Within r2SCAN + one-dimensional multiphonon theory with HSE06 coupling, Mg on Si's site next to Ti on Si's site in 4H-SiC (P63mc) (on the quasi-cubic site of Si and the quasi-cubic site of Si, net spin 1 μB at charge -1 and 0 μB at charge -2) (remark: from an extrapolated curve; other routes probably dominate; such values missed their lab check badly, and real capture can be far faster) is found to have a direct multiphonon capture cross-section at 300 K (hole capture at charge -2) of 1.9e-15 cm².
Within DD-r2SCAN + one-dimensional multiphonon theory with HSE06 coupling, As on N's site next to interstitial N in wurtzite GaN (P63mc) (net spin 0 μB at charge +1 and 1 μB at charge 0, in a metastable form at charge +1) (remark: the pair isn't bound at some charges; other routes probably dominate; such values missed their lab check badly, and real capture can be far faster) is found to have a direct multiphonon capture cross-section at 300 K (hole capture at charge 0) of 1.8e-21 cm².